We ran r²SCAN on r²SCAN+rVV10 geometries on a free-standing HfO₂ slab (parent phase: monoclinic P21/c, orientation: (1̄11), cation layers: 6) (bare, doped with 2 In for Hf and 1 O vacancy per 44 Å² cell, dopants in the outermost cation layer) (remark: not checked against measurements) and found that its solution energy (taking up bixbyite In2O3 and giving off monoclinic HfO2) is 0.078 eV per In and its change on doping in the vacuum-level step (face near the dopants minus far face) is -0.63 eV.